Compound; System; Method; Remark; E_ads of the molecule (negative = bound) [eV]
a-SiO₂ (4.1 OH/nm²); "RuO4 adsorbed on a full inhibitor layer of (dimethylamino)trimethylsilane (bound by SiMe3(NMe2) + H* → SiC3H9* + C2H7N; 2.8 per nm²), surface cell area 1.45 nm²"; HSE06-D3(BJ)//r²SCAN+rVV10; "not checked against measurements; one patch of a glass that a learned potential made; the slab has a lower form"; -0.40
β-Si3N4(0001) with 6.0 OH and 6.0 NH per nm²; Hf(NO3)4 adsorbed, 1.50 nm² cell; ωB97M-V//r²SCAN+rVV10; "not checked against measurements; includes a surface proton's move; the slab has a lower form"; -1.96
bare Ru(0001) slab; "NH3 adsorbed on a full inhibitor layer of butanethiol (bound by BuSH → C4H9S* + ½ H2; 5.7 per nm²), surface cell area 1.57 nm²"; optB88-vdW//r²SCAN+rVV10; "r2SCAN+rVV10 missed its lab check on layers' densities and losses; includes a rearrangement of the surface"; 0.00